First-principles data

| crystal | case | theory | remark | result |
|---|---|---|---|---|
| Rh(CH₂CHCH₂)₃(ads) → Rh(CH₂CHCH₂)₂(CH₂CHCH)(ads) + H(ads) on Rh(111) at an O precoverage of 5.1 nm⁻² | in-plane cell area 1.57 nm² | r2SCAN+rVV10//rev-vdW-DF2 | the same calculation in rev-vdW-DF2 missed its lab check on clean surfaces' barriers; any barrier to entering the layer is left out; the slab's lower magnetic state isn't used | ETS − E(gas-phase reactant) -0.92 eV |
| CO₂* → CO* + O* on Ru(0001) precovered with 5.9 × 10¹⁴ CO cm⁻² | in-plane cell area 1.02 nm² | RPBE//rev-vdW-DF2 | any barrier to entering the layer is left out | ETS − E(gas-phase reactant) 0.90 eV |
| dissociation of adsorbed MoO₂Cl₂ into adsorbed MoO₂Cl and Cl on Cl-precovered Mo(110) (5.3 Cl atoms per nm²) | in-plane cell area 1.12 nm² | r2SCAN+rVV10//rev-vdW-DF2 | the same calculation in rev-vdW-DF2 missed its lab check on clean surfaces' barriers; the layer rearranges into a higher form than its reference, and a lower one may exist | ETS − E(gas-phase reactant) -3.94 eV; transition-state destabilization relative to the clean surface, both energies referenced to the gas (positive = less stable) 1.10 eV |